According to r2SCAN, molybdenum-site scandium (ScMo) (site 2 of 3) in MoTe2 (P-6m2) (on 1 of 12 sublattice sites) (remark: doubtful: the moment doesn't fit the electron count, so bands are partly filled on this k-mesh) has a net spin magnetisation per cell of 1.875 μ_B and a largest atomic spin magnetic moment of 0.684 μ_B.
At the r2SCAN level, a neutral sodium-on-iron antisite defect (NaFe) in NaAcFeH6 (P3m1) (periodic cell with 54 atoms) shows a net spin magnetisation per cell of 1 μ_B and a largest atomic spin magnetic moment of 0.348 μ_B.
According to WC, magnesium-site arsenic (AsMg) in bridgmanite (MgSiO3) (on 1 of 8 sublattice sites) has a net spin magnetisation per cell of 1 μ_B and a largest atomic spin magnetic moment of 0.199 μ_B.
According to r2SCAN+rVV10, a neutral Al vacancy (site 7 of 7) in Al7P6As (R3m) (56-atom cell) (remark: doubtful: the moment doesn't fit the electron count, so bands are partly filled on this k-mesh) has a net spin magnetisation per cell of 1.222 μ_B and a largest atomic spin magnetic moment of 0.388 μ_B.